1. wurtzite Al0.67Sc0.33N(0001) film sandwiched between two Pt(111) electrodes under short-circuit boundary conditions, 8 cation planes thick, ordered alloy with zigzag chains of the rarer cation, fcc Pt strained to fit the film, abrupt single-domain model, with 1/3 N removed for each outermost cation at its top interface, polarized toward the top interface, at the interface that the polarization points toward: r²SCAN+rVV10 (remark: not checked against measurements) distance from the film's outermost cations to the electrode's first plane 1.99 Å, buckling of the electrode's first plane 0.42 Å, Bader charge of the nearer half of the electrode -10.72 e/nm², mean Bader charge of the film's outermost N -2.28 e, greatest height of the film's N beyond its outermost cations -1.03 Å
2. a shorted capacitor of polar (Pca21) Hf0.5Zr0.5O2 (001) between W-ended WN(0001) electrodes, 8 cation planes thick, ordered alloy, NiAs-type WN strained to fit the film, abrupt single-domain model, polarization counted from cubic fluorite, at the interface that the polarization points toward: r²SCAN+rVV10 (remark: not checked against measurements; the electrode is strained by up to 7.2%) distance from the film's outermost cations to the electrode's first plane 2.62 Å, buckling of the electrode's first plane 0.10 Å, Bader charge of the nearer half of the electrode -0.36 e/nm², mean Bader charge of the film's outermost O -1.23 e, greatest height of the film's O beyond its outermost cations 0.53 Å
3. a shorted capacitor of tetragonal (P4mm) PbTiO3 (001) between Pt(001) electrodes, 16 cation planes thick, ending in TiO2 below and PbO above, fcc Pt strained to fit the film, abrupt single-domain model, polarized toward the top interface, at the interface that the polarization points toward: r²SCAN+rVV10 (remark: not checked against measurements) distance from the film's outermost cations to the electrode's first plane 2.67 Å, buckling of the electrode's first plane 0.03 Å, Bader charge of the nearer half of the electrode -2.18 e/nm², mean Bader charge of the film's outermost O -1.15 e, greatest height of the film's O beyond its outermost cations -0.51 Å
4. a shorted capacitor of tetragonal (P4mm) PbTiO3 (001) between V(001) electrodes, 16 cation planes thick, ending in TiO2 below and PbO above, bcc V strained to fit the film, abrupt single-domain model, polarized toward the top interface, at the interface that the polarization points away from: r²SCAN+rVV10 (remark: not checked against measurements; the electrode is strained by up to 7.9%) distance from the film's outermost cations to the electrode's first plane 2.33 Å, buckling of the electrode's first plane 0.00 Å, Bader charge of the nearer half of the electrode 4.99 e/nm², mean Bader charge of the film's outermost O -1.25 e, greatest height of the film's O beyond its outermost cations 0.44 Å
5. (0001)-oriented wurtzite AlN between short-circuited silicon-terminated CoSi2(001) electrodes, 8 cation planes thick, fluorite-type CoSi2 strained to fit the film, abrupt single-domain model, at the interface that the polarization points away from: r²SCAN+rVV10 (remark: not checked against measurements; an electrode reconstructed) distance from the film's outermost cations to the electrode's first plane 2.53 Å, buckling of the electrode's first plane 0.61 Å, Bader charge of the nearer half of the electrode 6.43 e/nm², mean Bader charge of the film's outermost N -2.37 e, greatest height of the film's N beyond its outermost cations 0.67 Å
6. (0001)-oriented wurtzite Al0.67Sc0.33N between short-circuited carbon-terminated TaC(111) electrodes, monodomain film with 8 cation planes and abrupt contacts, minority cation ordered in zigzag chains, mismatch taken up by straining the rocksalt TaC, contact at the tail end of P: r²SCAN+rVV10 (remark: not checked against measurements) distance from the film's outermost cations to the electrode's first plane 1.83 Å, buckling of the electrode's first plane 0.05 Å, Bader charge of the nearer half of the electrode 1.44 e/nm², mean Bader charge of the film's outermost N -1.81 e, greatest height of the film's N beyond its outermost cations 0.43 Å
7. (0001)-oriented wurtzite Zn0.67Mg0.33O between short-circuited titanium-terminated TiN(111) electrodes, 8 cation planes thick, ordered alloy with zigzag chains of the rarer cation, rock-salt TiN strained to fit the film, single domain, at the interface that the polarization points toward: r²SCAN+rVV10 (remark: not checked against measurements; the electrode is strained by up to 6.1%; an interface reacted; the film reconstructed here) distance from the film's outermost cations to the electrode's first plane 2.70 Å, buckling of the electrode's first plane 0.04 Å, Bader charge of the nearer half of the electrode 10.08 e/nm², mean Bader charge of the film's outermost O -1.41 e, greatest height of the film's O beyond its outermost cations 1.42 Å
8. a shorted capacitor of tetragonal (P4mm) PbTiO3 (001) between Ag(001) electrodes, 17 cation planes thick, ending in PbO, fcc Ag strained to fit the film, abrupt single-domain model, at the interface that the polarization points toward: r²SCAN+rVV10 (remark: not checked against measurements; the electrode is strained by up to 5.0%) distance from the film's outermost cations to the electrode's first plane 2.70 Å, buckling of the electrode's first plane 0.27 Å, Bader charge of the nearer half of the electrode -0.86 e/nm², mean Bader charge of the film's outermost O -1.19 e, greatest height of the film's O beyond its outermost cations -0.27 Å
9. a shorted capacitor of tetragonal (P4mm) BaTiO3 (001) between RuO2-ended SrRuO3(001) electrodes, 21 cation planes thick, ending in BaO, cubic perovskite SrRuO3 strained to fit the film, abrupt single-domain model, at the interface that the polarization points away from: r²SCAN+rVV10 (remark: not checked against measurements) distance from the film's outermost cations to the electrode's first plane 2.07 Å, buckling of the electrode's first plane 0.09 Å, Bader charge of the nearer half of the electrode -1.05 e/nm², mean Bader charge of the film's outermost O -1.17 e, greatest height of the film's O beyond its outermost cations 0.05 Å
10. MFM capacitor at 0 V (ferroelectric: Pca21 HfO2 (001), both electrodes: Si-terminated CoSi2 (001)), 8 cation planes thick, fluorite-type CoSi2 strained to fit the film, abrupt single-domain model, polarization counted from cubic fluorite, at the interface that the polarization points toward: r²SCAN+rVV10 (remark: not checked against measurements; the electrode is strained by up to 5.6%) distance from the film's outermost cations to the electrode's first plane 2.30 Å, buckling of the electrode's first plane 0.08 Å, Bader charge of the nearer half of the electrode 1.49 e/nm², mean Bader charge of the film's outermost O -1.48 e, greatest height of the film's O beyond its outermost cations 0.61 Å
11. polar o-Hf0.5Zr0.5O2(001) (space group Pca2_1) between NbN(001) electrodes in short circuit, 8 cation planes thick, ordered alloy, rock-salt NbN strained to fit the film, abrupt single-domain model, polarization counted from cubic fluorite, at the interface that the polarization points away from: r²SCAN+rVV10 (remark: not checked against measurements; the electrode is strained by up to 6.6%; the film became distorted at an interface; the film reconstructed here) distance from the film's outermost cations to the electrode's first plane 2.66 Å, buckling of the electrode's first plane 0.27 Å, Bader charge of the nearer half of the electrode 1.59 e/nm², mean Bader charge of the film's outermost O -1.34 e, greatest height of the film's O beyond its outermost cations 0.75 Å
12. (001)-oriented o-ZrO2 (Pca2_1) between two shorted LaNiO3(001) electrodes terminated by NiO2 planes, 8 cation planes thick, cubic perovskite LaNiO3 strained to fit the film, abrupt single-domain model, polarization counted from cubic fluorite, at the interface that the polarization points toward: r²SCAN+rVV10 (remark: not checked against measurements; the electrode is strained by up to 5.7%; an electrode reconstructed) distance from the film's outermost cations to the electrode's first plane 1.84 Å, buckling of the electrode's first plane 0.67 Å, Bader charge of the nearer half of the electrode -3.82 e/nm², mean Bader charge of the film's outermost O -1.16 e, greatest height of the film's O beyond its outermost cations 0.13 Å